## Ag₂Ta₄O₁₁ [No. 167]
r2SCAN with the gap of HSE06, with independent particles results
film extinction coefficient at 633 nm: 0.00
film n at 633 nm: 2.27